{"formula": "amorphous hydrogenated silicon-rich nitride (SiN:H) with 13 atomic percent hydrogen (simulation cell Si52N56H16)", "case": "reaction Si-H + H2O → Si-OH + H2 of one molecule with one Si-H bond, minimum over the sampled bonds of this type", "xc": "r²SCAN on r²SCAN+rVV10 geometries", "remark": "barely checked against measurements; the glass is a bond-switching model; probably about 0.2 eV too low, to judge by coupled cluster on molecules", "transition-state energy (relative to the free gas and the empty glass) [eV]": 0.87}
{"formula": "(110) face of molybdenum with a half monolayer of atomic oxygen adsorbed in threefold hollow positions (2×1 periodicity)", "case": "Mo(CO)6 adsorbed, lateral cell area 1.12 nm², under 10 Pa of gas", "xc": "transition-state theory on optB88-vdW//r²SCAN+rVV10", "remark": "not checked against measurements", "log10 of the equilibrium fractional coverage by the intact molecule, ignoring reactions (250 °C)": -9.7}
{"formula": "β-Si3N4(0001) with 6.0 OH and 6.0 NH per nm²", "case": "ordered monolayer of the aminosilane C12H29NSi (O-H* + R-SiMe2(NMe2) → O-SiMe2R* + HNMe2, R = octyl), 2 molecules per nm², 1 per cell", "xc": "rev-vdW-DF2", "remark": "this kind of calculation missed its lab check; such tilts were far too large", "tilt of the tails from the surface normal [degrees]": 64}
{"formula": "a-SiO2 with a surface OH coverage of 4.1 per nm²", "case": "reaction O-[C4H12NSi]* + HfCpCl3 → O-Hf(C5H5)Cl2* + [C4H12NSi]Cl (HfCpCl3 = trichloro(cyclopentadienyl)hafnium) at a full inhibitor layer of bis(dimethylamino)dimethylsilane (bound by SiMe2(NMe2)2 + H* → SiC4H12N* + C2H7N; 2.1 per nm²), lateral cell area 1.45 nm², under 10 Pa of gas", "xc": "transition-state theory on optB88-vdW//r²SCAN+rVV10", "remark": "not checked against measurements; one patch of a glass that a learned potential made; the slab has a lower form; with estimated vibrations", "log10 of the net rate per site in s⁻¹, ignoring competing reactions (150 °C)": -19.8, "log10 of the net rate per site in s⁻¹, ignoring competing reactions (250 °C)": -16.5, "log10 of the net rate per site in s⁻¹, ignoring competing reactions (350 °C)": -14.3}
{"formula": "free-standing α-Al2O3(01-12) slab (corundum, R-3c) with 8 cation layers", "case": "indexing cell 4.8 Å × 4.8 Å × 13.0 Å, H2O uptake of 3 per 24 Å² per side", "xc": "LDA on r²SCAN+rVV10 geometries", "remark": "not checked against measurements", "energy relative to the bulk α (corundum, R-3c) phase and free H2O at 0 K [meV per cation]": -244.0}
{"formula": "single gas-phase pair of neutral V and Xe atoms", "case": "zero of energy at infinitely separated atoms, lowest electronic state obtained", "xc": "scalar-relativistic ωB97M-V", "remark": "not checked against measurements", "interaction energy (0.7 Å apart) [eV]": 649.9, "interaction energy (0.8 Å apart) [eV]": 412.6, "interaction energy (0.9 Å apart) [eV]": 273.4, "interaction energy (1 Å apart) [eV]": 183.0, "interaction energy (1.1 Å apart) [eV]": 121.8, "interaction energy (1.2 Å apart) [eV]": 82.52}
{"formula": "CuAu-I ordered In0.5Ga0.5As", "case": "H-H pair (H_i–H_i), alternating In and Ga (001) planes (real alloy largely random), charge state 0", "xc": "r²SCAN", "remark": "such values missed their lab check; one k-point can split like atoms by about 0.3 eV", "initial-state As 3d binding-energy shift from the perfect crystal (mean over 4 atoms 2.7 Å from the defect's centre) [eV]": 0.00, "initial-state As 3d binding-energy shift from the perfect crystal (mean over 4 atoms 4.8 Å from the defect's centre) [eV]": 0.01}
{"formula": "OH/H-terminated Ge(100)-(2×1) (one of each per dimer, all OH on the same side of the dimer row)", "case": "loss peak (mostly the Ge-H stretch of GeH bonded to three Ge) in the infrared difference spectrum (after less before, reacting groups only, field normal to the surface, 20 cm-1 line width) of the step O-H* + Hf(NMe2)4 → O-Hf(NMe2)3* + HNMe2, cell covering 1.3 square nanometres", "xc": "r²SCAN+rVV10", "remark": "not checked against measurements; this method's intensities are noisy on Si and Ge, and weak ones by twofold or more; the product may have lower forms", "infrared intensity lost (per cell, as that of one line of the same height) [km/mol]": 21}
{"formula": "a-InGaZnO4", "case": "Ga atom (bonded to 4 O; 3.22 Å from the defect) at an O vacancy holding one H (charge -1; as H on metal; the missing O was bonded to 1 Ga and 2 Zn; nearest metals Ga at 1.7 Å, Zn at 1.9 Å, Zn at 2.1 Å, Ga at 3.2 Å and Ga at 3.6 Å)", "xc": "LAK on r²SCAN geometries", "remark": "such values missed their lab check; a learned potential made the glass; it may ionize in a larger cell; metals trap two of the electrons, and in HSE06 such forms are almost never as stable as charge +1", "quadrupole coupling C_Q of ⁷¹Ga [MHz]": -28.3}
{"formula": "gaseous OsO2Cl⁺", "case": "singlet, cation of: chlorodioxoosmium", "xc": "B2GP-PLYP-D3(BJ)//ωB97X-D3(BJ)", "electronic energy of the triplet relative to the singlet [eV]": 0.62}
{"formula": "layer of Al adatoms on the (110) surface of W", "case": "1.14 nm² of surface per periodic cell", "xc": "r²SCAN+rVV10//rev-vdW-DF2", "remark": "not checked against measurements; lies above a mixture of thinner and denser layers in rev-vdW-DF2", "mean formation energy per adsorbate (3.5 per nm², against Al(s)) [eV]": -0.95, "mean formation energy per adsorbate (5.3 per nm², against Al(s)) [eV]": -0.98, "mean formation energy per adsorbate (7.0 per nm², against Al(s)) [eV]": -1.00}
{"formula": "addition reaction MoOF4 + HCl → Mo(OH)ClF4 in the gas phase", "xc": "ωB97X-D3(BJ)", "H-Cl distance (broken bond, in the product) [Å]": 2.84, "H-Cl Mayer bond order (broken bond, in the product)": 0.00, "Mo-Cl distance (new bond in the product) [Å]": 2.30, "Mo-Cl Mayer bond order (new bond in the product)": 1.09, "H-O distance (new bond in the product) [Å]": 0.97, "H-O Mayer bond order (new bond in the product)": 0.93}
{"formula": "a-In2O3", "case": "O atom (bonded to 3 In at 2.03 to 2.18 Å), defect-free, melt-quenched sample 2", "xc": "r²SCAN", "remark": "such values missed their lab check; a learned potential made the glass", "quadrupole coupling C_Q of ¹⁷O [MHz]": 6.03, "field-gradient asymmetry η": 0.46}
{"formula": "a-In–Ga–Zn–O with cation ratio In:Ga:Zn = 10:1:1", "case": "In atom (bonded to 5 O at 2.08 to 2.21 Å), defect-free, melt-quenched sample 1", "xc": "LAK on r²SCAN geometries", "remark": "such values missed their lab check, which had only other elements; a learned potential made the glass", "quadrupole coupling C_Q of ¹¹⁵In [MHz]": -198}
{"formula": "dissociation of aqueous [ReO3(OH)(H2O)] into [ReO4]⁻, H⁺ and H2O", "xc": "r²SCAN-D4/SMD//B3LYP-D4 with no outer waters and a literature proton hydration energy", "remark": "the same calculation in ωB97M-V/SMD missed its lab check; the method's mean absolute error on like measurements is 4.0 log units", "pKa at 25 °C": -9.4}
{"formula": "shorted capacitor of wurtzite Al0.67Sc0.33N (0001) on Pt(111) and under Ti-ended TiN(111)", "case": "8 cation planes thick, ordered alloy with zigzag chains of the rarer cation, fcc Pt and rock-salt TiN strained to fit the film, abrupt single-domain model, polarized away from the top interface, at the interface that the polarization points toward", "xc": "r²SCAN+rVV10", "remark": "not checked against measurements; the top electrode is strained by up to 5.6%", "areal density of contacts from the film's Al to the electrode's Pt [per nm²]": 7.2, "shortest length of contacts from the film's Al to the electrode's Pt [Å]": 2.51, "mean length of contacts from the film's Al to the electrode's Pt [Å]": 2.53, "areal density of contacts from the film's Sc to the electrode's Pt [per nm²]": 14.5, "shortest length of contacts from the film's Sc to the electrode's Pt [Å]": 2.69, "mean length of contacts from the film's Sc to the electrode's Pt [Å]": 3.11}
{"formula": "gas-phase reaction HfPhCl3 → HfCl3 + Ph", "xc": "a collision-limit estimate on CCSD(T)//PBE0-D3(BJ)", "remark": "not checked against measurements", "log10 of an upper bound on the high-pressure rate constant in s⁻¹ (200 °C)": -21.8, "log10 of an upper bound on the high-pressure rate constant in s⁻¹ (300 °C)": -14.8, "log10 of an upper bound on the high-pressure rate constant in s⁻¹ (400 °C)": -9.8}
{"formula": "ring cleavage of surface-bound cyclo[C(CHC)CCHCHCCH(O)] to give the open-chain species CCHCHCC(CHC)CHO* on Ru(10-15)", "xc": "harmonic transition-state theory on optB88-vdW//rev-vdW-DF2", "remark": "the same calculation in rev-vdW-DF2 missed its lab check on barriers", "log10 of the forward rate constant in s⁻¹ (200 °C)": 2.4, "log10 of the forward rate constant in s⁻¹ (300 °C)": 4.3, "log10 of the forward rate constant in s⁻¹ (400 °C)": 5.7, "log10 of the backward rate constant in s⁻¹ (300 °C)": -2.3}
{"formula": "orthorhombic (Pca2_1) HfO2(001) ferroelectric capacitor with Cu(111) electrodes at zero bias", "case": "8 cation planes thick, fcc Cu strained to fit the film, abrupt single-domain model, polarization counted from cubic fluorite, at the interface that the polarization points toward", "xc": "r²SCAN+rVV10", "remark": "not checked against measurements; the electrode is strained by up to 5.3%", "areal density of contacts from the film's O to the electrode's Cu [per nm²]": 5.1, "shortest length of contacts from the film's O to the electrode's Cu [Å]": 2.13, "mean length of contacts from the film's O to the electrode's Cu [Å]": 2.21, "areal density of contacts from the film's Hf to the electrode's Cu [per nm²]": 34.4, "shortest length of contacts from the film's Hf to the electrode's Cu [Å]": 2.76, "mean length of contacts from the film's Hf to the electrode's Cu [Å]": 3.17}
{"formula": "a-SiOC (9 at.% C, H-free, Si42C10O64 supercell)", "case": "one Xe atom, deepest energy well in a single cell, centered 3.55 Å from the closest atom of the undisturbed matrix, with a closest contact of 3.56 Å between Xe and O", "xc": "rev-vdW-DF2 on r²SCAN+rVV10 geometries", "remark": "not checked against measurements; the glass is a bond-switching model", "solution energy (from the free gas, negative if bound) [eV]": -0.43}
{"formula": "zinc-blende boron nitride", "case": "Cl atom occupying a N lattice site (ClN), net charge +1, 1 unpaired e⁻, 1E20 defects/cc, free-carrier scattering omitted", "xc": "r²SCAN + T-matrix and Boltzmann transport", "remark": "this method missed its lab check on dopants that give free carriers; leaves out scattering by the defect's spin or reorientation", "lattice thermal conductivity at 300 K (with only the defect's mass change) [W/(m K)]": 490}
{"formula": "clean InP(110) slab", "case": "reaction H2S(g) → SH* + H* (dissociative adsorption; SH goes to the In atom and H to the P atom) at two top atoms that surface each other across a trough (bare In and bare P), calculated in a cell of 1.47 square nanometers", "xc": "r²SCAN+rVV10", "length of the new S-In bond in the product [Å]": 2.47, "length of the new H-P bond in the product [Å]": 1.42}
{"formula": "AlIr", "sg": "No. 221", "case": "P at a vacancy trap on the Ir sublattice, phosphorus with 8 Al and 6 Ir in its coordination shell", "xc": "PBEsol on rescaled r²SCAN geometries", "remark": "not checked against measurements; the real crystal is probably full of vacancies, unlike this ideal one; the small cell strains the interstitial, raising its energy", "binding energy of interstitial P to the vacancy (positive if they attract, without zero-point energy) [eV]": 4.03, "binding energy of interstitial P to the vacancy (positive if they attract, with zero-point energy from r2SCAN) [eV]": 4.08}
{"formula": "bare NiSi(010), in the setting Pnma, whose b is the shortest axis", "case": "Cl atom (bonded to Si, and to Ni of the surface) of intact adsorbed SiH3Cl, coverage 0.89 per nm²", "xc": "PBEsol ΔSCF on r²SCAN+rVV10 geometries", "remark": "its lab check passed, but had no case like this; the thin slab distorts; the surface is metastable, as it has a lower form; partly dissociated, with a bond stretched by over 18%; at best metastable, as a reacted form is lower", "core-level Cl 2p3/2 binding energy (from the Fermi level, calibrated to one measured line) [eV]": 198.19}
{"formula": "a-Ga2O3", "case": "Ga atom (bonded to 5 O; 3.22 Å from the defect) at an O vacancy holding two H (charge +2; as one H on metal and a hydroxyl; the missing O was bonded to 3 Ga; nearest metals Ga at 1.8 Å, Ga at 1.9 Å, Ga at 2.2 Å, Ga at 2.8 Å and Ga at 2.9 Å)", "xc": "LAK on r²SCAN geometries", "remark": "such values missed their lab check; a learned potential made the glass", "quadrupole coupling C_Q of ⁷¹Ga [MHz]": -8.3}
{"formula": "a-In–Ga–Zn–O with cation ratio In:Ga:Zn = 2:1:1", "case": "O atom (bonded to 2 In, 1 Ga and 1 Zn at 1.84 to 2.34 Å), defect-free, melt-quenched sample 1", "xc": "r²SCAN with semicore states", "remark": "such values missed their lab check; a learned potential made the glass", "quadrupole coupling C_Q of ¹⁷O [MHz]": 2.90}
{"formula": "the reaction CHCHO* → CHCO* + H* on Cu(111)", "xc": "rev-vdW-DF2", "remark": "not checked against measurements", "reaction energy (each species adsorbed separately) [eV]": 0.23}
{"formula": "t-Hf0.5Zr0.5O2:La (P42/nmc) with 6.25% La on the cation sublattice and 1.56% charge-compensating V_O on the O sublattice", "case": "polar-phase (111) in-plane lattice, ε_∥ = -3%, this phase in its lowest-energy epitaxial orientation, single quasirandom Hf15Zr15La2O63 supercell", "xc": "r²SCAN+rVV10", "remark": "not checked against measurements; the tetragonal cell is distorted, and is tetragonal only on average", "mean optical permittivity": 4.72}
{"formula": "t-ZrO2 (101) slab in vacuum (P42/nmc, 5 cation layers)", "case": "indexing cell 3.6 Å × 3.6 Å × 5.2 Å, H2O uptake of 3 per 45 Å² per side", "xc": "r²SCAN on r²SCAN+rVV10 geometries", "remark": "not checked against measurements; sensitive to the arrangement of H", "magnitude of the difference between its faces' vacuum levels [eV]": 0.00}
{"formula": "single gas-phase pair of neutral V and Br atoms", "case": "lowest-energy electronic solution found, classical scattering integral over the repulsive part of the pair potential, energy as E_CM", "xc": "scalar-relativistic r²SCAN", "remark": "not checked against measurements", "momentum-transfer cross section (at 100 eV) [Å²]": 3.96, "momentum-transfer cross section (at 300 eV) [Å²]": 2.41, "momentum-transfer cross section (at 1000 eV) [Å²]": 1.22, "momentum-transfer cross section (at 3000 eV) [Å²]": 0.603}
{"formula": "nucleophilic cleavage of the Si–O bond of Si(OH)3–OAl(OH)2(H2O), a molecular model of aluminum silicate, by the F⁻ ion in water", "case": "3 extra explicit H2O, [etchant] = 1 M, associative pathway", "xc": "PBE0-D3(BJ)/SMD//B3LYP-D4", "remark": "this method missed its lab check; the metal has fewer neighbors than in many solids, so may react far more easily than its film; the metal may hold too few waters; forms with a further bridge, which can be much lower, were left out", "Gibbs energy barrier at 25 °C (largest rise from the reactants or any minimum reached first) [kJ/mol]": 75.2, "log10 of the Eyring rate per bond in s⁻¹ (25 °C, 1 mol/L of etchant)": -0.4}
{"formula": "gas-phase dissociation Me2SO2⁺ → CH3SO2CH2⁺ (rearranged) + H", "case": "parent molecule: dimethyl sulfone", "xc": "ωB97M-V//ωB97X-D3(BJ)", "remark": "not checked against measurements", "dissociation energy at 0 K [eV]": 1.44}